Calculated properties

r2SCAN gives Cs3Cm(PO4)2 (P-3m1) a total magnetic moment of 0.00 μB per formula unit.
r2SCAN predicts that La$_{3}$Pd$_{12}$Al (P4/mmm, #123) has an enthalpy of formation of -0.75 eV/atom.
r2SCAN gives Cu$_{2}$MgSe$_{2}$ (Pnnm, #58) a mean net atomic charge of Cu from Bader analysis of 0.27 e, a mean net atomic charge of Mg from Bader analysis of 1.68 e and a mean net atomic charge of Se from Bader analysis of -1.11 e.
r2SCAN gives Cu$_{5}$As (Cmme, #67) a mean Cu Bader volume of 11.5 Å3 and a mean As Bader volume of 16.5 Å3.
r²SCAN+U gives Ba$_{3}$CeNp$_{2}$O$_{9}$ (P$\bar{3}$m1, #164) an enthalpy of formation of -3.41 eV/atom.
r2SCAN gives Zr$_{3}$Ti$_{2}$Ir$_{3}$ (P6$_{3}$/mcm, #193) an enthalpy of formation of -0.87 eV/atom.
r²SCAN+rVV10 gives KLiAgI$_{3}$ (P2$_{1}$/m, #11) a mean K Bader volume of 22.3 Å3, a mean Li Bader volume of 4.1 Å3, a mean Ag Bader volume of 21.6 Å3 and a mean I Bader volume of 50.2 Å3.
r²SCAN+U gives Bi$_{2}$V$_{3}$(PO$_{4}$)$_{6}$ (P1, #1) a net spin moment of 0.09 μ_B/atom.
r2SCAN gives LaY$_{3}$Al$_{4}$ (P4/mmm, #123) a mean La Bader volume of 24.7 Å3, a mean Y Bader volume of 17.9 Å3 and a mean Al Bader volume of 29.3 Å3.
r²SCAN+rVV10 gives C$_{2}$H$_{8}$Br$_{3}$CdN (P2$_{1}$/c, #14) a m$_{e}$* of 0.74 m₀.
r²SCAN shifted to the HSE06 gap predicts that Bi2Ti4O11 (C2/c) has an E$_{onset}$ (direct absorption, α = 1/μm) of 4.20 eV, a calculated optical absorption onset relative to E$_{g}$ of 0.60 eV, an E$_{onset}$ (direct absorption, α = 10/μm) of 4.58 eV, an α$_{dir}$(589 nm) of 0.00 per μm and a theoretical maximum power conversion efficiency of a 0.5 μm thick solar cell from direct absorption of 0.0 %.
HSE06 predicts that Y$_{4}$InN$_{3}$ (P6$_{3}$/mmc, #194) has a calculated band gap with SOC of 0.00 eV.
r2SCAN gives ordered TaW$_{0.5}$Mo$_{0.5}$ (P4/mmm, #123) an interband ε$_{2}$ at 0.5 eV of 40, an interband ε$_{2}$ at 0.75 eV of 29, an interband ε$_{2}$ at 1 eV of 25, an interband ε$_{2}$ at 1.25 eV of 25, an interband ε$_{2}$ at 1.5 eV of 25 and an interband ε$_{2}$ at 2 eV of 15.
r²SCAN+rVV10 gives La$_{6}$SiP$_{2}$Se$_{3}$ (C2/m, #12) a maximum ρλ over the transport axes of 28.5 ×10⁻¹⁶ Ω m².
r²SCAN+U+rVV10 predicts that NH$_{4}$WCl$_{6}$ (C2/c, #15) has a crystallographic density D$_{x}$ of 3.29 g cm⁻³.
r²SCAN+rVV10 gives K$_{3}$Na$_{2}$AuP$_{2}$ (P6$_{3}$/mmc, #194) a mean K Bader volume of 23.3 Å3, a mean Na Bader volume of 12.5 Å3, a mean Au Bader volume of 36.0 Å3 and a mean P Bader volume of 47.6 Å3.
r2SCAN predicts that NaBaAgGeS$_{4}$ (I$\bar{4}$, #82) has a mean Na Bader volume of 10.0 Å3, a mean Ag Bader volume of 23.1 Å3, a mean Ba Bader volume of 27.4 Å3, a mean Ge Bader volume of 12.6 Å3 and a mean S Bader volume of 30.6 Å3.
r²SCAN+rVV10 predicts that C$_{7}$H$_{14}$Cl$_{2}$N$_{6}$OS$_{2}$ (P$\bar{1}$, #2) has an E_above_hull of 212 meV atom⁻¹, an E$_{coh}$ of 4.21 eV/atom and a crystallographic density D$_{x}$ of 1.65 g cm⁻³.
r2SCAN predicts that La$_{2}$YRu (Pnma, #62) has a 5d orbital population per La atom (occupied states) of 2.3, an occupied La 5d band center relative to the Fermi level of -1.60 eV, a 4f orbital population per La atom (occupied states) of 0.2, an occupied La 4f band center relative to the Fermi level of -1.53 eV, a 4d orbital population per Y atom (occupied states) of 1.8 and an occupied Y 4d band center relative to the Fermi level of -1.43 eV.
r²SCAN+rVV10 gives HgBrCl (P2$_{1}$/m, #11) an E_above_hull of 6 meV atom⁻¹, an E$_{coh}$ of 1.87 eV/atom, a crystallographic density D$_{x}$ of 5.88 g cm⁻³ and a SOC-corrected formation energy of -0.681 eV/atom. Measurements on HgBrCl (phase not stated) find a density of 5.72 g/cm³.
r²SCAN+rVV10 gives C$_{24}$H$_{26}$N$_{4}$O$_{6}$S$_{2}$ (P$\bar{1}$, #2) a mean C Bader volume of 10.2 Å3, a mean H Bader volume of 5.7 Å3, a mean O Bader volume of 17.3 Å3, a mean N Bader volume of 13.9 Å3 and a mean S Bader volume of 5.2 Å3.
r²SCAN+U gives CoP3O9 (Pccn) a m$_{e}$* (DOS) of 20 m₀, a N$_{c}$ at 300 K of 2.2e+21 per cm³, an energy of the next same-spin conduction band above the lowest conduction band of 0.00 eV, a hole mass of 10 m₀, a hole DOS effective mass of 11 m₀ and an effective density of states in the valence band at 300 K of 9.6e+20 per cm³.
r2SCAN predicts that La$_{8}$Au$_{2}$Si (C2/m, #12) has a 3p orbital population per Si atom (occupied states) of 2.8 and an occupied Si 3p band center relative to the Fermi level of -2.04 eV.
r2SCAN predicts that Sr$_{2}$GaTiS$_{5}$ (Cmc2$_{1}$, #36) has a net spin moment of 0.00 μ_B/atom.